Task: estimate the r2SCAN, from the optical spectrum result for cubic Li2MgIr (P-43m).
Answer: ω_p,intra 5.25 eV